Computed values

According to PET-MAD-S 1.6 (machine-learned potential), N2TiZr (space group No. 166) (biaxially strained by +1.6% in the (0001) plane) has a volume per atom of 11.0 Å³ per atom.

According to r2SCAN, AlLuPdZn (space group No. 216) has a calculated band gap Eg of 0.00 eV.

At the PET-OMat-S (machine-learned potential) level, FeRuSi4 (space group No. 123) shows a single-crystal elastic constant C11 of 154.3 GPa, a single-crystal elastic constant C12 of 164.6 GPa, a single-crystal elastic constant C13 of 176.3 GPa, a single-crystal elastic constant C33 of 227.7 GPa and a single-crystal elastic constant C44 of 86.56 GPa.

According to PBEsol, AlB4N5 (space group No. 160) has a calculated minimum direct band gap of 3.744 eV.

At the PBEsol level, Na2F3 (space group R-3c) shows a formation energy of -2.00 eV atom⁻¹.

According to spline MEAM (force field), R8 Si (biaxially strained by +1% in the (0001) plane) (remark: doubtful: this method may have relaxed the cell to another structure than the given one) has a frequency of the lowest Γ-point optical mode (negative values denote imaginary frequencies) of 97.18 cm^-1.

At the PBEsol level, AgCu5Sn2 (space group No. 6) (biaxially strained by +2% in the (010) plane) shows a longest Ag bond length in the first coordination shell of 3.044 Å and an ε⊥ (normal to the (010) plane) of -2.123 %.

According to PBE, TaMoN2 (space group C2/m) (-2.4% uniaxial strain along [010]) has a longest Ta bond length in the first coordination shell of 2.244 Å and an average transverse strain of 0.642 %.

At the PET-OMAD-S (machine-learned potential) level, spinel Al2Se4Zn shows an incompressibility of 72 GPa. Experimentally, Al2Se4Zn (defect chalcopyrite, I-4) has a bulk modulus of 43.7 GPa (second-order Birch-Murnaghan fit, high-pressure X-ray diffraction).

According to SevenNet-l3i5 (machine-learned potential), PbSSnTe (space group No. 25) (biaxially strained by +0.5% in the (001) plane) has a strain energy of 0.277 meV/atom and a half-trace of the in-plane stress tensor (compression negative) of 0.274 GPa.

At the PBEsol level, BeHgTe4Zn2 (space group No. 5) (biaxially strained by +2.4% in the (001) plane) shows a calculated band gap Eg of 0.67 eV.

According to PBEsol, Co2CuNi (space group No. 139) has a DOS within ~0.2 eV of EF of 1.157 states/eV per atom, an average vF of 2.656 10⁵ m/s, a spin polarisation near the Fermi level of -72.14 %, a maximum site-projected spin moment of 1.630 Bohr magnetons, an isotropically averaged Drude plasma energy of 6.149 eV and a Drude plasma frequency for light polarized in the basal plane of 6.172 eV.

At the rev-vdW-DF2 level, CrTaTe4 (space group No. 10) (+1% [010] uniaxial strain) shows a magnetic moment per atom of 0.42 μ_B/atom.

At the MACE-MPA-0 (machine-learned potential) level, Ni3Pd (space group No. 65) (-1% [001] uniaxial strain) shows a strain energy of 0.888 meV/atom and a uniaxial tensile stress (negative in compression) of -2.385 GPa.

According to PBEsol, MnPb2Sr (space group No. 129) has a volume per atom of 28.1 Å³ per atom.

At the MACE-MPA-0 (machine-learned potential) level, Ge2NbSi2Zr (space group No. 5) shows a volume per atom of 16.3 Å³ per atom.

At the MACE-MPA-0 (machine-learned potential) level, MgPb4SnTe6 (space group No. 164) shows a formation energy of -0.47 eV atom⁻¹.

According to r2SCAN, Ag2Y (space group No. 191) has a DOS within ~0.2 eV of EF of 0.651 states/eV per atom and an average vF of 5.435 10⁵ m/s.

At the PET-OMat-S (machine-learned potential) level, N6Sc5V (space group No. 164) (remark: without LO-TO splitting) shows a top zone-centre optical mode of 634 cm^-1.

At the SCAN level, Al2TaTi (space group No. 123) shows a DOS within ~0.2 eV of EF of 0.594 states/eV per atom.

At the PET-OMat-S (machine-learned potential) level, InN4Sc3 (space group No. 65) (biaxially strained by -2.4% in the (001) plane) shows a strain energy of 18.15 meV/atom and a half-trace of the in-plane stress tensor (compression negative) of -10.55 GPa.

According to PBE, F3N3Tc2 (space group No. 5) (remark: doubtful: it includes the strain energy of another functional's geometry) has a formation energy of -0.79 eV atom⁻¹.

According to TASK, zinc-blende ZnSe (space group F-43m) (+3% biaxial strain in the (111) plane, other dimensions held) has a calculated band gap Eg of 2.36 eV. In experiments on unstrained ZnSe (zincblende, F-43m), the band gap is 2.7 eV (298 K).

According to PET-OMat-S (machine-learned potential), C2Hf2SiZr (space group No. 156) (biaxially strained by -2.4% in the (0001) plane) has a strain energy of 19.77 meV/atom and a half-trace of the in-plane stress tensor (compression negative) of -9.031 GPa.

According to PBE, As4GaIn4P (space group No. 107) has a volume per atom of 22.5 Å³ per atom.

At the LAK level, HfSe4Ti (space group No. 7) shows a reciprocal of the direction-averaged inverse hole effective mass of 1.050 m0.

According to MACE-MPA-0 (machine-learned potential), Nb3S8Ta (space group No. 10) (remark: doubtful: it relaxed to a cell whose proportions differ from the given one's by over 8%) has a volume per atom of 20.4 Å³ per atom.

At the PBE+D4 level, RbNaLi2O2 (space group Pmn21) (-1.2% uniaxial strain along [001]) shows a calculated band gap Eg of 1.72 eV.

At the PBE+D3 level, InAl3N4 (space group Pm) shows an electron effective mass of 0.24 m0.

At the GW (G₀W₀@PBE) level, HfO4Sn (space group No. 115) shows a calculated minimum direct band gap of 3.364 eV.

According to LDA+U, Ca2TiSnO6 (space group Pmm2) has an electron effective mass of 0.63 m0.

At the PBEsol level, BiCsO3 (space group No. 221) shows a vL (polycrystal) of 4.709 km/s, a transverse elastic wave velocity in the polycrystal of 2.871 km/s and a Debye temperature from elastic constants of 372.4 K.